First-principles data

At the rVV10 level, WMoTe3S (space group P3m1, #156) shows an atomic volume of 24.3 Å3/atom.